Computed values

Formula & Symmetry & Case & Functional & Seebeck coefficient at 600 K (doping 1e+18 per cm³) [μV/K] & Seebeck coefficient at 600 K (doping 1e+19 per cm³) [μV/K] & Seebeck coefficient at 600 K (doping 1e+20 per cm³) [μV/K] & Seebeck coefficient at 600 K (doping 1e+21 per cm³) [μV/K] \\
\hline
TlSb4F13 & I-4 & electrons & r²SCAN + SOC & -670 & -472 & -281 & -124 \\